Computed values

Compound & Symmetry & Functional & D(E) averaged from about 0.2 eV below to about 0.2 eV above E$_F$ [states/eV per atom] \\
\hline
Zr$_5$Ge & P$\bar{6}$2m & HISS & 0.680 \\